{"formula": "Al₂NiPt", "sg": "Fm-3m", "xc": "PBEsol", "density of states within about 0.2 eV of the Fermi energy [states/eV per atom]": 0.386, "⟨v_F⟩ [10⁵ m/s]": 7.975, "Hill shear modulus [GPa]": 48.99, "VRH-averaged elastic modulus E [GPa]": 135.2, "elastic constant C11 [GPa]": 208.1, "elastic constant C12 [GPa]": 178.5}
{"formula": "Re5Ga", "sg": "Cmmm", "case": "on the lattice of Mn5Ga", "xc": "r2SCAN", "density of states within about 0.2 eV of the Fermi energy [states/eV per atom]": 0.548}
{"formula": "AgAu₄Ti", "sg": "C2/m", "xc": "optB88-vdW", "remark": "doubtful: the cells may differ in a second way, such as a distortion that only some of them made, so their differences needn't come from the stated change", "density of states within about 0.2 eV of the Fermi energy [states/eV per atom]": 0.583}
{"formula": "ZnNiNa₂O₄", "sg": "P2/m", "case": "-2.4% uniaxial strain along [100]", "xc": "r2SCAN+rVV10", "density of states within about 0.2 eV of the Fermi energy [states/eV per atom]": 0.294, "E(ε) − E(0) [meV per atom]": 3.964, "uniaxial stress (+ tensile, − compressive) [GPa]": -5.258}
{"formula": "ordered CdSn₀.₅Si₀.₅Bi₂", "sg": "I-42m", "xc": "r2SCAN+SOC", "density of states within about 0.2 eV of the Fermi energy [states/eV per atom]": 0.212}
{"formula": "AlRh₂La₂Si", "sg": "P4mm", "case": "on the lattice of La2Co2AlSi", "xc": "HSE06", "density of states within about 0.2 eV of the Fermi energy [states/eV per atom]": 0.367}
{"formula": "PtV", "sg": "Pm-3m", "xc": "r2SCAN", "density of states within about 0.2 eV of the Fermi energy [states/eV per atom]": 1.238, "largest atomic spin magnetic moment [Bohr magnetons]": 2.156}
{"formula": "GaPt₅", "sg": "C2/m", "xc": "HSE06", "density of states within about 0.2 eV of the Fermi energy [states/eV per atom]": 0.624}
{"formula": "CuAgHf₄", "sg": "P4/mmm", "xc": "PBEsol", "density of states within about 0.2 eV of the Fermi energy [states/eV per atom]": 0.523, "Hill shear modulus [GPa]": 57.26, "VRH-averaged elastic modulus E [GPa]": 149.4, "elastic constant C11 [GPa]": 206.8, "elastic constant C12 [GPa]": 72.63, "elastic constant C13 [GPa]": 105.5}
{"formula": "Al₄Cu₂RuIr", "sg": "P3m1", "xc": "SOGGA", "density of states within about 0.2 eV of the Fermi energy [states/eV per atom]": 0.458}
{"formula": "ZnYLaCa", "sg": "I4/mmm", "xc": "r2SCAN", "density of states within about 0.2 eV of the Fermi energy [states/eV per atom]": 1.046, "Hill shear modulus [GPa]": 20.64, "VRH-averaged elastic modulus E [GPa]": 50.86, "elastic constant C11 [GPa]": 63.90, "elastic constant C12 [GPa]": 22.02, "elastic constant C13 [GPa]": 19.21}
{"formula": "ordered W₀.₃₇₅Mo₀.₆₂₅", "sg": "C2", "xc": "HSEsol", "density of states within about 0.2 eV of the Fermi energy [states/eV per atom]": 0.428}
{"formula": "PbScMg₂", "sg": "P4/mmm", "xc": "MVS", "density of states within about 0.2 eV of the Fermi energy [states/eV per atom]": 0.349, "⟨v_F⟩ [10⁵ m/s]": 6.729}
{"formula": "tetragonal PdBi₂", "xc": "HSE06", "density of states within about 0.2 eV of the Fermi energy [states/eV per atom]": 0.352, "⟨v_F⟩ [10⁵ m/s]": 10.33}
{"formula": "NbSiC₂", "sg": "P6₃mc", "xc": "r2SCAN", "density of states within about 0.2 eV of the Fermi energy [states/eV per atom]": 0.419}
{"formula": "ordered SnSi₁.₅Ge₀.₅C₂", "sg": "P3m1", "xc": "LAK", "density of states within about 0.2 eV of the Fermi energy [states/eV per atom]": 0.082}